We ran r²SCAN+rVV10 on an I atom (bonded to In; accepting an H bond from O; one of 3 alike) of intact adsorbed InI3 on α-cristobalite SiO₂(101) slab with single (Q3) silanols at a coverage of 4.9 nm⁻² (surface concentration Γ = 0.61 nm⁻²) and found that its bond length I-In is 2.69 Å, its hydrogen-bond length from H to its acceptor (accepted from O) is 2.70 Å and its height above the adsorbate-free surface's top heavy atom is 2.8 Å.